an O vacancy in amorphous In-Ga-Zn oxide (In:Ga:Zn = 4:1:1) (mean over 7 sites with 4 In around the O site) was studied in DFT-HSE06 (remark: a learned potential made the glass; not checked against measurements; the RPA puts such levels lower in energy; leaves out sites that trap nothing; some of its traps are shallow in r2SCAN, and may ionise in a larger cell), where its trap depth of ε(+2/0) below the CBM, no hop between the two charge states equals -0.09 eV.
Within DD-PBE0, F_O in a-InGaZnO4 (cooling rate 3 K/ps) (at an O site originally bonded to Ga at 1.87 Å, Zn at 2.06 Å, In at 2.12 Å) (remark: a learned potential made the glass; not checked against measurements; one site in one model; includes a lasting rearrangement of the glass) is found to have a charge-state transition level (1-/1+) under the CBM of -0.40 eV.
Within DD-PBE0, the fluorine-on-oxygen substitutional defect in amorphous indium-gallium-zinc oxide (In:Ga:Zn molar ratio of 2:1:2) (at an O site originally bonded to Zn at 1.88 Å, Ga at 2.07 Å, In at 2.16 Å, In at 2.34 Å) (remark: a learned potential made the glass; not checked against measurements; one site in one model) is found to have a charge-state transition level (1-/1+) under the CBM of -0.22 eV.
a peroxide defect (q = +2) formed by hole self-trapping in amorphous Ga-Zn oxide with Ga:Zn = 1:5 (mean over sites at the top of the valence band) was studied in HISS (remark: a learned potential made the glass; not checked against measurements, and a related check on crystals missed), where its charge-state transition level (0/2+) under the CBM equals 2.40 eV and its charge-state transition level (0/2+) referenced to the VBM equals 1.03 eV.